DFT results

Ag2 O6 P1 V1 (space group C2/m, #12) (+2% isotropic strain within the (100) plane) was studied in r²SCAN (remark: doubtful), where its directionally averaged hole effective mass (harmonic mean) equals 4.008 m0.

PbCdSe2 (space group Pmmn) was studied in r2SCAN+rVV10, where its G_VRH equals 13.22 GPa, its E_Hill equals 34.14 GPa and its Poisson's ratio (Hill) equals 0.291.

Within WC, Cr1 I6 Li1 Rb2 (space group P-3m1, #164) (-2.25% isotropic strain within the (0001) plane) is found to have a net spin moment of 0.3 μB per atom.

Within HSE, Hf1 Se6 Sr2 Ti1 (space group P4mm, #99) (at a pressure of 1 GPa) is found to have a calculated band-gap energy of 0.0 eV.

Within HSE, In4GaB2As7 (space group Imm2) is found to have a calculated lowest direct band-gap energy E_dir of 0.510 eV.

La1 P1 Te1 Zn1 (space group R-3m, #166) was studied in rev-vdW-DF2, where its density of states N(E) averaged over approximately EF ± 0.2 eV equals 0.173 states/eV per atom.

Experimentally, unstrained Mn0.50Zn0.50 (alloy, β1, CsCl type, Pm-3m) has an ordered moment of 3.4 μB (for Mn, canted, total Mn moment, neutron diffraction). Within TPSS, Mn1 Zn1 (space group P4/mmm, #123) (at the lattice parameters of MnAl) is found to have a density of states N(E) averaged over approximately EF ± 0.2 eV of 0.703 states/eV per atom, a ⟨vF⟩ of 3.735 10⁵ m/s, a degree of spin polarisation around EF of -48.44 % and a maximum spin magnetic moment on a single atom of 2.923 μB.

ordered Ba0.5Sr0.5Cl2 (space group P4/mmm, #123) was studied in GGA-PBEsol, where its volume per atom equals 30 A^3/atom.

As1 N3 O2 Si4 (space group Cc, #9) (P1-ordered, unlike-pair fraction 31%) was studied in r²SCAN, where its ΔEf equals -1.4 eV/atom.

C1 F5 N1 S2 (space group P-1, #2) (at a pressure of 6 GPa) was studied in HSE06+D3, where its calculated band-gap energy equals 4.4 eV.

Al4 Mg1 Pt5 (space group P4/mmm, #123) was studied in r2SCAN-L, where its calculated band-gap energy equals 0.0 eV.

Within HSE, Al4 Ga3 In1 N8 (space group P3m1, #156) (+2.25% uniaxial strain parallel to [0001]) is found to have a mean lateral strain ε_lat of -0.435 %.

Co1 Hf1 Si2 Ti1 (space group I-4m2, #119) was studied in LDA, where its ΔEf equals -0.3 eV/atom.

Al2 Ba2 O1 P2 (space group I4/mmm, #139) (at the lattice parameters of Ba2Sc2P2O) was studied in GGA-PBEsol, where its density of states N(E) averaged over approximately EF ± 0.2 eV equals 0.418 states/eV per atom.

Within PET-OMat-S (machine-learned potential), Mn1 Nb5 (space group Cmmm, #65) (remark: without LO-TO splitting) is found to have a top zone-centre optical mode of 246 cm⁻¹.

Within AM05+SOC, Ir1 Ni5 (space group P-62m, #189) (+1.5% isotropic strain within the (0001) plane) is found to have a net spin moment of 0.6 μB per atom.

Pt1 S6 Te2 (space group C2/m, #12) (-0.75% uniaxial strain parallel to [010]) was studied in HSE06+D3, where its volume per atom equals 24 A^3/atom.

Within PET-OMat-S (machine-learned potential), Hf4Pt4TlInSb2 (space group I-4) is found to have a G_VRH of 61.22 GPa, an E_Hill of 158.7 GPa, an elastic stiffness c11 of 199.9 GPa, an elastic stiffness c12 of 95.82 GPa, an elastic stiffness c13 of 95.08 GPa and an elastic stiffness c33 of 197.3 GPa.

Within r²SCAN, Al6 Ni1 Rh5 (space group Cmmm, #65) is found to have a mass density of 7.816 g/cm³, an avg. NN distance rNN of 2.547 angstrom, an a-axis length of 4.199 angstrom, a b lattice parameter of 12.59 angstrom, a c lattice constant of 5.907 angstrom and a ⟨d⟩ from the Ni site to its 14 NNs of 2.721 angstrom.

Within r2SCAN+D3(BJ), Ca1 Mg1 O10 Ti4 (space group Amm2, #38) (+0.5% uniaxial strain parallel to [001]) is found to have a directionally averaged hole effective mass (harmonic mean) of 2.388 m0, a strain energy of 0.113 meV atom⁻¹ and a uniaxial stress (tension positive) of 0.524 GPa.

Ti5C4N (space group Immm) (+2.25% biaxial strain in the (010) plane, other dimensions held) was studied in MACE-MPA-0 (machine-learned potential), where its strain energy equals 21.12 meV atom⁻¹ and its average in-plane stress (tensile positive) equals 13.94 GPa.

InGa6P7 (space group R3m) was studied in MACE-MPA-0 (machine-learned potential), where its volume per atom equals 22 A^3/atom.

Cu1 Ge1 Zr1 (space group I4/mmm, #139) was studied in HSE (remark: doubtful: it includes the strain energy of another functional's geometry), where its ΔEf equals -0.7 eV/atom.

SrCd2Pt (space group Cmcm) was studied in PET-OMat-S (machine-learned potential), where its ΔEf equals -0.6 eV/atom.